When the gas-phase reaction TaCl4(NEtMe) → TaCl3(NEtMe) + Cl is calculated with a collision-limit estimate on ωB97M(2)//PBE0-D3(BJ) (remark: not checked against measurements), the log10 of the upper-bound first-order rate constant (s⁻¹) in the high-pressure limit at 200 °C is -23.8, the log10 of the upper-bound first-order rate constant (s⁻¹) in the high-pressure limit at 300 °C is -16.7 and the log10 of the upper-bound first-order rate constant (s⁻¹) in the high-pressure limit at 400 °C is -11.8.

We ran PBEsol ΔSCF on HSE06 geometries on an O atom (bonded to 2 Hf at 2.11 to 2.27 Å and 2 Zr at 2.15 to 2.22 Å; 2.5 Å from the defect's centre; 5.0 Å into the orthorhombic Hf0.5Zr0.5O2 from the interface) at an O vacancy (charge 0; 5.7 Å into the orthorhombic Hf0.5Zr0.5O2 from the interface) in a stack of orthorhombic Hf0.5Zr0.5O2(100) film on an amorphous SiO2 substrate (remark: atoms' shifts narrowly missed their lab check; one small model of the interface; the alloy is an ordered stand-in) and found that its core-level O 1s binding-energy shift (relative to the mean line inside the orthorhombic Hf0.5Zr0.5O2 without the defect) is 0.15 eV, its initial-state part of the O 1s shift (relative to the mean line inside the orthorhombic Hf0.5Zr0.5O2 without the defect) is 0.21 eV and its total minus initial-state O 1s binding-energy shift, both referenced to the average inside orthorhombic Hf0.5Zr0.5O2 without the defect is -0.06 eV.